Computed values

Compound	Symmetry	Functional	Real part of the relative permittivity at 633 nm	Imaginary part of the dielectric function at 633 nm
Ga2RuY	P21/m, no. 11	r2SCAN	1.5	19